First-principles data

La₃TiAl₂O₉ (Cmmm) was studied in WC (remark: doubtful: it includes the strain energy of another functional's geometry), where its formation energy equals -3.45 eV per atom.